Compound & Space group & System & Method & Result & lab value \\
\hline
Sr4CdHgAs4 & Cm & -1% biaxial strain in the (001) plane & HSE06 hybrid DFT & computed minimum direct energy gap 0.873 eV; E$_{strain}$ 1.609 meV atom⁻¹; mean in-plane stress σ$_{∥}$ (positive = tensile) -0.899 GPa & - \\
monoclinic Cs$_{2}$SrMg$_{2}$S$_{4}$ & C2/m, monoclinic & ε$_{biax}$ = +0.8% in the (001) plane & optB86b-vdW & computed minimum direct energy gap 2.651 eV & - \\
Sr2AuP & R3m & - & HSE06 hybrid DFT & computed minimum direct energy gap 0.984 eV & - \\
chalcopyrite CuAlS$_{2}$ & I$\bar{4}$2d, tetragonal & - & WC & computed minimum direct energy gap 1.705 eV & band gap = 3.5 eV (chalcopyrite, direct) \\